Calculated properties

1. Pd₃Se₄ (space group P1̄, #2), I_Se (5-fold site), 1/20 substitution: DFT-PBEsol substitutional energy 0.48 eV
2. 2H-WTe2 (space group P63/mmc), Na substituting for W, 1 in 8: rVV10 substitutional energy 1.14 eV
3. Ni₂Ti₃Zr₂ (space group C2/m, #12), Ag_Ni, 1/8 substitution: PET-OMat-S (machine-learned potential) substitutional energy 1.48 eV
4. TiAl3-type InPd₃ (space group I4/mmm, #139), Pt_Pd (site 1 of 2), 1/24 substitution: hybrid DFT (HSE06) substitutional energy 0.25 eV
5. In₂BNP₂ (space group P3m1, #156), Si_B, 1/4 substitution: optB88-vdW (remark: doubtful: it includes the strain energy of another functional's geometry) substitutional energy -0.40 eV
6. antifluorite Mg₂C, Cl_C, 1/16 substitution: mBEEF (remark: doubtful) substitutional energy 2.15 eV
7. Ta₅Te₂, Sb_Ta (next to 13 Ta and 1 Te) in a sheet, 1/20 substitution: DFT (r2SCAN) (remark: doubtful) substitutional energy 0.71 eV
8. Sn₂Sb₂STe₄ (space group P3̄m1, #164), Se_Te (6-fold site), 1/16 substitution: hybrid DFT (HSE06) (remark: doubtful: it includes the strain energy of another functional's geometry) substitutional energy -0.21 eV
9. Ga₅Ca₃ (space group P2₁/m, #11), Si_Ga (site 1 of 3), 1/20 substitution: r2SCAN+SOC (remark: doubtful: it includes the strain energy of another functional's geometry) substitutional energy 0.06 eV
10. GaGe₂Bi (space group I4̄2d, #122), Sb_Ge, 1/16 substitution: DFT-PBEsol substitutional energy 0.13 eV
11. MgLaYAl (space group F-43m), Ce substituting for La, 1 in 8: DFT-PBEsol substitutional energy 0.40 eV
12. Ca5ZnO6 (space group C2/m), Bi substituting for Ca (site 3 of 3), 1 in 20: MACE-MPA-0 (machine-learned potential) substitutional energy 4.34 eV
13. Rh2PtNi (space group P4/mmm), Co substituting for Ni, 1 in 8: BEEF-vdW (remark: doubtful: it includes the strain energy of another functional's geometry) substitutional energy -0.12 eV
14. rutile-type RuO₂, Mn_Ru, 1/8 substitution: DFT (r2SCAN) (remark: doubtful: the cells may be in different spin or electronic states, so their differences needn't come from the stated change) substitutional energy -2.60 eV
15. Sn₂Pd₆P (space group P31m, #157), Al_Sn, 1/12 substitution: SevenNet-l3i5 (machine-learned potential) substitutional energy -0.96 eV
16. AlYCO (space group P6₃mc, #186), N_C, 1/8 substitution: r2SCAN+D3(BJ)-ATM substitutional energy -1.16 eV